We ran DFT-HSE06 on Ti_Mn in Ge2 Mn1 Se4 in R-3m, #166 (substituted fraction x = 1/4) and found that its net spin moment of the cell is 11.57 μB and its largest spin moment on one atom is 4.250 μB.

We ran DFT-r2SCAN on Re_Mg in CaTi2O4-type magnesium aluminate (substituted fraction x = 1/6) and found that its net spin moment of the cell is 1 μB.

When Cu_Zn in Cd1 S2 Te1 Zn2 in Imm2, #44 (25% Cu doping) is calculated with optPBE-vdW (remark: doubtful), the net spin moment of the cell is 0.104 μB and the largest spin moment on one atom is 0.022 μB.

We ran r²SCAN+D3(BJ)-ATM on Ga_As× (next to 4 Al) in ordered Ga0.75Al0.25P0.75As0.25 in Pmm2, #25 (32 atoms/cell) (remark: doubtful: the moment doesn't fit the electron count, so bands are partly filled on this k-mesh) and found that its net spin moment of the cell is 1 μB and its largest spin moment on one atom is 0.188 μB.

When a neutral Cd vacancy (site 5 of 5) in Cd5S4Se in Cm (30-atom cell) is calculated with DFT-PBEsol (remark: doubtful: the moment doesn't fit the electron count, so bands are partly filled on this k-mesh), the net spin moment of the cell is 0.863 μB and the largest spin moment on one atom is 0.102 μB.

We ran DFT-r2SCAN on Cu substituting for Si in β-Sr2SiO4 in P21/c (1 in 4) and found that its net spin moment of the cell is 3 μB and its largest spin moment on one atom is 1.048 μB.

When Mo_Sn in 4H-tin disulfide (substituted fraction x = 1/8) is calculated with LDA+SOC (remark: doubtful: the moment doesn't fit the electron count, so bands are partly filled on this k-mesh), the net spin moment of the cell is 0.600 μB, the largest spin moment on one atom is 0.383 μB and the largest orbital moment on one atom, in size is 0.020 μB.

When a neutral Mg interstitial in Mg3Cd3S4Te2 in Cm (36-atom cell) is calculated with BLYP, the net spin moment of the cell is 0.000 μB and the largest spin moment on one atom is 0.000 μB.

We ran DFT-r2SCAN on Re substituting for Bi in tetradymite-type Bi2Te2Se in R-3m (1 in 14) and found that its net spin moment of the cell is 2 μB and its largest spin moment on one atom is 1.466 μB.

When V substituting for As (3-fold site) in As2Se3 in C2/m (1 in 12) is calculated with PBEsol+SOC, the net spin moment of the cell is 2.001 μB, the largest spin moment on one atom is 1.859 μB and the largest orbital moment on one atom, in size is 0.031 μB.

When S_O (3-fold site) in Gd7 O12 in R-3, #148 (substituted fraction x = 1/24) is calculated with N12, the net spin moment of the cell is 98 μB and the largest spin moment on one atom is 6.741 μB.

We ran DFT-PBEsol on V_As× (site 1 of 4) in As4 Ga7 P3 in Imm2, #44 (28 atoms/cell) (remark: doubtful) and found that its net spin moment of the cell is 0.422 μB and its largest spin moment on one atom is 0.039 μB.

When V_P× (next to 4 Ga) in ordered Ga0.75Al0.25P0.75Sb0.25 in R3m, #160 (32 atoms/cell) is calculated with DFT (LDA) (remark: doubtful: the moment doesn't fit the electron count, so bands are partly filled on this k-mesh), the net spin moment of the cell is 0.538 μB and the largest spin moment on one atom is 0.138 μB.

We ran DFT-PBEsol on V_Ga× (4-fold site) in ordered Mg0.5Zn0.5Ga2O4 in C2/m, #12 (28 atoms/cell) and found that its net spin moment of the cell is 3 μB and its largest spin moment on one atom is 0.578 μB.

We ran vdW-DF2 on Sb substituting for Al in Mn2CoAl in F-43m (25% Sb) (remark: doubtful: the moment doesn't fit the electron count, so bands are partly filled on this k-mesh) and found that its net spin moment of the cell is 29.25 μB and its largest spin moment on one atom is 3.403 μB.

When B substituting for Ge in Mg2GeO4 in Fd-3m (1 in 8) is calculated with MS-B86bl, the net spin moment of the cell is 1 μB and the largest spin moment on one atom is 0.183 μB.

We ran AM05 on Mn_Si (site 2 of 4) in 8H-silicon carbide in P63mc, #186 (3.12% Mn doping) and found that its net spin moment of the cell is 3 μB and its largest spin moment on one atom is 2.351 μB.

When a neutral Al interstitial in In2GaAl3Sb6 in P-4m2 (24-atom cell) is calculated with DFT-r2SCAN (remark: doubtful), the net spin moment of the cell is 0.197 μB and the largest spin moment on one atom is 0.043 μB.

When Sb_Bi in bismuth chromite (BiCrO3) in Pnma, #62 (substituted fraction x = 1/8) is calculated with SOGGA (remark: not the ground state), the net spin moment of the cell is 24 μB and the largest spin moment on one atom is 2.766 μB.

We ran DFT (LDA) on Mo_Pd in atokite (Pd3Sn) (substituted fraction x = 1/24) (remark: doubtful) and found that its net spin moment of the cell is 2.09 μB and its largest spin moment on one atom is 1.103 μB.

We ran DFT-r2SCAN on Sb_Hg in Br4 Hg1 Li2 in P-42m, #111 (substituted fraction x = 1/4) and found that its net spin moment of the cell is 1 μB and its largest spin moment on one atom is 0.447 μB.

We ran PBEsol+U on Cu substituting for Zn in ZnTa2N4 in I41/amd (1 in 4) (remark: doubtful: the moment doesn't fit the electron count, so bands are partly filled on this k-mesh) and found that its net spin moment of the cell is 0.708 μB and its largest spin moment on one atom is 0.233 μB.

When Re_Ta in wolframite-type scandium tantalate in P2/c, #13 (substituted fraction x = 1/4) is calculated with DFT-PBEsol, the net spin moment of the cell is 2 μB.

When Bi_Si (site 1 of 2) in iron disilicide (FeSi2) in Cmce, #64 (substituted fraction x = 1/16) is calculated with DFT-PBEsol (remark: doubtful: the moment doesn't fit the electron count, so bands are partly filled on this k-mesh), the net spin moment of the cell is 0.609 μB and the largest spin moment on one atom is 0.185 μB.